Calculated properties

When a defect pair of a Ga-for-Zr substitution and a N-for-O substitution (Ga_Zr–N_O) in monoclinic ZrO2 (charge +1, spin 1/2, on the O site with 3 Zr at a mean 2.09 Å, about C1 symmetry, nucleus: Zr with 7 O at 2.02 to 2.37 Å, 3.29 Å from the atom with the most spin) is calculated with r²SCAN on HSE06 geometries (remark: this charge is never the stable one), the e²qQ/h (⁹¹Zr) is 37.7 MHz and the site spin magnetisation (Voronoi-cell integration) is 0.009 electrons.